Simulation summary

4H-silicon carbide, Ti-C pair (Ti$_{\mathrm{Si}}$–C$_{\mathrm{i}}$), 4H polytype, charge -2, Cs symmetry, local vibrational mode: the highest of 2, mainly a stretch of C-C
functional: RPBE at r2SCAN's lattice
harmonic wavenumber: 1322 cm-1

Al$_7$InN$_8$ (Cm), Ti on the Al site (Ti$_{\mathrm{Al}}$), an ordered alloy, on the 4b site with 4 N neighbours at a mean 1.90 Å
functional: G0W0 from r2SCAN + r2SCAN relaxation energies
remark: less sure for a partly filled d or f shell; the host's gap may be too narrow; not converged with the cell's size; not checked against measurements
transition level above valence band (+1/0): 3.70 eV

O–Ni pair (neutral atoms, isolated), lowest electronic state found, relative to the separate atoms
functional: scalar-relativistic LDA
remark: not checked against measurements
interaction energy (0.9 Å apart): 37.03 eV
interaction energy (1 Å apart): 18.64 eV
interaction energy (1.1 Å apart): 7.309 eV
interaction energy (1.2 Å apart): 0.556 eV
interaction energy (1.3 Å apart): -3.247 eV
interaction energy (1.4 Å apart): -5.200 eV

monoclinic hafnia, In-vacancy pair (In$_{\mathrm{Hf}}$–V$_{\mathrm{O}}$), charge 0, spin 1/2, on the O site with 3 Hf at a mean 2.08 Å, about C1 symmetry, nucleus: Hf with 6 O at 2.03 to 2.16 Å, 3.86 Å from the atom with the most spin
functional: PBEsol on HSE06 geometries
remark: this charge is never the stable one
net spin on the atom (in its Voronoi cell): 0.114 electrons

Be in place of Al at the 180° domain wall on (11-20) in wurtzite AlN, the armchair inversion boundary, charge -1, one defect per 107 Å² of wall, wall moving held flat
functional: PBEsol on r2SCAN+rVV10 geometries
remark: not checked against measurements
barrier for the same area of wall without the defect: 1.873 eV

the gas-phase dissociative electron attachment e⁻ + SeH(CF3) → SeH + CF3⁻
functional: CCSD(T)//ωB97X-D3(BJ)
remark: not checked against measurements
thermochemical threshold energy at 0 K: 0.95 eV

gas-phase AlI$_3$ fragmenting into AlI$_2$ and atomic iodine
functional: ωB97M-V//ωB97X-D3(BJ)
remark: not checked against measurements
bond dissociation energy at 0 K: 3.31 eV

surface-bound SiH$_2$OH on silicon-terminated Mo$_5$Si$_3$(110)
functional: rev-vdW-DF2
net Bader charge on the adsorbate: -0.16 e
work function change on adsorption (one adsorbate per 1.01 nm²): 0.21 eV
highest harmonic wavenumber of the adsorbate: 3673 cm-1

Ir(CH2CHCH) adsorbed on Ir(211)
functional: optB88-vdW//rev-vdW-DF2
remark: the same calculation in rev-vdW-DF2 missed its lab check
formation energy (against Ir(s), CH4(g) and H2(g)): 1.98 eV

gas-phase reaction GeH3(NiPr2) → GeH3(NHiPr) + propene
functional: transition-state theory on CCSD(T)//PBE0-D3(BJ)
remark: not checked against measurements
log10 of the high-pressure rate constant in s⁻¹ (200 °C): -16.5
log10 of the high-pressure rate constant in s⁻¹ (300 °C): -11.3
log10 of the high-pressure rate constant in s⁻¹ (400 °C): -7.6

gaseous HfCl4(thf), name: tetrachloro(tetrahydrofuran)hafnium
functional: ωB97M-V without VV10//ωB97X-D3(BJ)
remark: not checked against measurements
mean static electronic polarizability: 21.4 Å³

non-crystalline SiO$_2$ with 4.1 surface OH groups per square nanometer, reaction [C4H9O3P]H* + RuCp2 → [C4H9O3P]Ru(C5H5)* + CpH (RuCp2 = bis(cyclopentadienyl)ruthenium) at a full inhibitor layer of butylphosphonic acid (bound by BuPO3H2 + OH* → PC4H10O3* + H2O; 3.4 per nm²), less one molecule per cell,, 1.45 nm² cell
functional: HSE06-D3(BJ)//r2SCAN+rVV10
remark: not checked against measurements; one patch of a glass that a learned potential made; the slab has a lower form
transition-state energy (relative to the separated reactants): 1.43 eV
activation barrier (from the adsorbed state): 2.41 eV
reaction energy (from the separated reactants to the adsorbed products): 0.31 eV
reaction energy (from the separated reactants to the separated products): 1.77 eV

GaSb (gallium antimonide), Si on the Sb site (Si$_{\mathrm{Sb}}$), charge -1, no free-carrier scattering, 1e20 defects/cm³
functional: HSE06 (partly with r2SCAN force constants) + T-matrix and Boltzmann transport
remark: the same calculation in r2SCAN missed its lab check on dopants that give free carriers; the defect's scattering is probably a little low
reduction of the lattice thermal conductivity at 300 K: 27 %
added thermal resistivity at 300 K: 9.1 m K/kW

GaAs (gallium(III) arsenide), B interstitial defect (B$_{\mathrm{i}}$), charge +1, no free-carrier scattering, 1e20 defects/cm³
functional: PBEsol (partly with r2SCAN force constants) + T-matrix and Boltzmann transport
remark: the same calculation in r2SCAN missed its lab check on dopants that give free carriers; the defect's scattering is probably a little low; from a small supercell, whose images affect the defect strongly
lattice thermal conductivity at 300 K (free paths limited by boundaries to 20 nm): 4.43 W/(m K)
lattice thermal conductivity at 300 K (free paths limited by boundaries to 100 nm): 7.66 W/(m K)
lattice thermal conductivity at 300 K (free paths limited by boundaries to 1000 nm): 12.5 W/(m K)

clean CoSi$_2$(111) surface with Si–Co–Si trilayer termination, C atom (in C2H5; bonded to 2 H and C, and to Si of the surface) of reacted ZnEt2 (split into C2H5Zn (on Co and Si) and C2H5 (on Si)), coverage 0.91 per nm²
functional: r2SCAN+rVV10
remark: other products may be lower
bond length C-H: 1.10 Å
bond length C-C: 1.52 Å
bond length C-Si (to the surface): 1.91 Å
height above the adsorbate-free surface's top heavy atom: 1.9 Å

amorphous oxide with a metal composition of In:Ga:Zn = 1:1:2, Zn atom (with a share of the trapped electrons; neighbours O at 1.94, 1.96 and 2.16 Å; nearest metal Zn at 2.53 Å; 2.77 Å from the defect) at interstitial H (charge -1; as a hydroxyl; nearest metals Ga at 2.5 Å, Zn at 2.8 Å, In at 2.9 Å, Ga at 3.0 Å and Zn at 3.3 Å)
functional: r2SCAN
remark: such values missed their lab check; a learned potential made the glass; metals trap two of the electrons, and in HSE06 such forms are almost never as stable as charge +1; includes a lasting rearrangement of the glass
quadrupole coupling C_Q of ⁶⁷Zn: 22.0 MHz
field-gradient asymmetry η: 0.72

reaction Sc(cyclo[C(CH2)CHCHCHCH])(MeCp)2* → Sc(MeCp)2* + cyclo[C(CH2)CHCHCHCH]* on Al/Sc-terminated Al3Sc(111)
functional: harmonic transition-state theory on r2SCAN+rVV10//rev-vdW-DF2
remark: the same calculation in rev-vdW-DF2 missed its lab check on barriers; a bond is so stretched that an adsorbate may be little more than its pieces; the path may rise further; the path may not begin at the reactant's pose; only an estimate, as no saddle converged
log10 of the forward rate constant in s⁻¹ (200 °C): 8.5
log10 of the forward rate constant in s⁻¹ (300 °C): 9.3
log10 of the forward rate constant in s⁻¹ (400 °C): 9.9

aqueous scission of the indium–oxygen bond in In(OH)$_2$(H$_2$O)-OIn(OH)$_2$(H$_2$O) (a molecular model for In$_2$O$_3$) by HF in the presence of H$_3$O⁺, 3 further explicit waters, etchant at 1 mol/L, its parts already together, a path on which the metal first binds the new group
functional: ωB97M-V/C-PCM//B3LYP-D4
remark: this method missed its lab check; the change with temperature is unreliable; the metal has fewer neighbors than in many solids, so may react far more easily than its film; the metal may hold too few waters; ωB97M-V's barriers on metals are below measured ones; forms with a further bridge, which can be much lower, were left out
log10 of the Eyring rate per bond in s⁻¹ (80 °C, 1 mol/L of preassociated etchant): 2.2

adsorbate-free Si(100) with buckled Si-Si dimers in a p(2×2) arrangement, C atom (bonded to 3 H and Si; one of 3 alike) of intact adsorbed SiMe3(OMe), coverage 0.85 per nm²
functional: HSE06 ΔSCF on r2SCAN+rVV10 geometries
remark: not checked against measurements; at best metastable, as a reacted form is lower
core-level C 1s binding-energy shift (relative to C bonded to 3 H and Si in gaseous SiMe3(OMe)): -0.21 eV

gaseous SnH2(thf), thf: tetrahydrofuran
functional: PBE0-D3(BJ)
shortest Sn-H distance (centre to ligand): 1.777 Å
longest Sn-H distance (centre to ligand): 1.787 Å
Sn-O distance (centre to ligand): 2.344 Å
intrinsic atomic orbital charge on the central Sn: 0.21 e
Bader charge on the central Sn: 0.84 e

β-Si3N4(0001) with 6.0 NH2 and 6.0 NH per nm², band of the N-H stretch of weakly hydrogen-bonded NH bonded to Hf and Si (one mode per cell) at the reacting site after the step N-H* + Hf(NMe2)4 → N-Hf(NMe2)3* + HNMe2, 1.5 nm² cell
functional: PBEsol
remark: not checked against measurements; the product may have lower forms
infrared intensity (per cell, field normal to the surface): 7.2 km/mol

Si2N2O (Cmc21), C on N's site next to a vacancy of O, charge -1, atom: Si with 1 C at 1.76 Å and 2 N at 1.77 to 1.79 Å, 1.4 Å from the defect
functional: PBEsol ΔSCF on r2SCAN geometries
remark: such values missed their lab check; the frozen core may make Si's shifts 10 to 20% too large
core-level Si 2p binding-energy shift (relative to the perfect crystal): -1.94 eV

amorphous indium-zinc oxide (5:1 In:Zn), In atom (bonded to 5 O; 2.82 Å from the defect) at interstitial H (charge +1; as a hydroxyl; nearest metals In at 2.6 Å, In at 2.7 Å, In at 2.7 Å, In at 2.8 Å and In at 3.0 Å)
functional: r2SCAN
remark: not checked against measurements; a learned potential made the glass; without the cell's charged background, about 0.2 eV higher per unit of positive charge; with the core hole its sign may differ
initial-state In 1s binding-energy shift (relative to its element's mean in the defect-free film): 0.48 eV
initial-state In 1s binding-energy shift (relative to the same atom without the defect): 0.23 eV

InGaZnO$_4$ (IGZO) (P2/m), Si-Zn pair (Si$_{\mathrm{Ga}}$–Zn$_{\mathrm{Ga}}$), Ga and Zn ordered in rows, charge +1, spin 1/2, about C1 symmetry, nucleus: O with 1 Ga at 1.94 Å and 2 Zn at 2.06 to 2.15 Å, with the most spin
functional: HSE06
principal ¹⁷O hyperfine value (smallest in size): 67.3 MHz
principal ¹⁷O hyperfine value (middle in size): 67.9 MHz
principal ¹⁷O hyperfine value (largest in size): -293 MHz
core-polarization part of the isotropic ¹⁷O hyperfine coupling: 104 MHz